Simulation summary

1. cubic Pt6AlSn(110) slab (Fm-3m): r2SCAN surface energy 1.78 J/m2
2. LaAlO3 (Imma), (121) surface: r2SCAN surface energy 1.50 J/m2
3. HfZrRuPtSnTe (Pmm2), (011) surface: r2SCAN (remark: may be polar) surface energy 1.55 J/m2
4. monoclinic Na2InAlGe4(20-1) slab (Cc): r2SCAN+rVV10 (remark: perhaps lowered by a distortion) surface energy 0.84 J/m2
5. tetragonal CaAu2Si2(101) slab (I4/mmm): PBEsol surface energy 1.01 J/m2
6. hexagonal NaTaO2(0001) slab (P63/mmc): r2SCAN (remark: may be polar) surface energy 1.76 J/m2
7. Mn5Sn7 (I4mm), (110) surface: r2SCAN surface energy 0.84 J/m2
8. rhombohedral Mn2Ni8Ga3Al2Si(0001) slab (R-3m): r2SCAN surface energy 1.81 J/m2